crystal & case & method & remark & result \\
\hline
polar orthorhombic (Pca21) Hf₀.₅Zr₀.₅O₂ with Ni on 9.38% of the cation sites and compensating vacancies on 4.69% of the O sites & fully relaxed (zero stress), one Zr₁₅Hf₁₄Ni₃O₆₁ SQS realization, single ferroelectric domain, Voigt axes 1 ∥ long lattice vector and 3 ∥ P counted from fluorite & HSE06 & not checked against measurements & stiffness coefficient C11 320 GPa; stiffness coefficient C22 358 GPa; stiffness coefficient C33 360 GPa; stiffness coefficient C23 116 GPa; stiffness coefficient C13 97 GPa; stiffness coefficient C12 124 GPa \\
wurtzite Al₀.₆₇Sc₀.₃₃N alloyed with B at 2.08% of the cation sites & zero pressure, one Al₃₁Sc₁₆BN₄₈ SQS, single-domain state & r2SCAN & not checked against measurements & stiffness coefficient C11 307 GPa; stiffness coefficient C12 146 GPa; stiffness coefficient C13 131 GPa; stiffness coefficient C33 210 GPa; stiffness coefficient C44 103 GPa \\
polar orthorhombic (Pca21) ZrO2 with Lu on 12.5% of the cation sites and compensating vacancies on 3.12% of the O sites & stress-free, one quasi-random Zr28Lu4O62 cell, single domain, axis 1 the long one and 3 along the polarization as counted from fluorite & r2SCAN & not checked against measurements & stiffness coefficient C11 330 GPa; stiffness coefficient C22 382 GPa; stiffness coefficient C33 374 GPa; stiffness coefficient C23 130 GPa; stiffness coefficient C13 101 GPa; stiffness coefficient C12 135 GPa \\
polar orthorhombic ZrO₂ (space group Pca2_1) with 12.5% of the cations replaced by Y and 6.25% by W & fully relaxed (zero stress), one Zr₂₆Y₄W₂O₆₄ SQS realization, single ferroelectric domain, Voigt axes 1 ∥ long lattice vector and 3 ∥ P counted from fluorite & PBEsol & not checked against measurements & stiffness coefficient C11 309 GPa; stiffness coefficient C22 338 GPa; stiffness coefficient C33 338 GPa; stiffness coefficient C23 115 GPa; stiffness coefficient C13 96 GPa; stiffness coefficient C12 119 GPa \\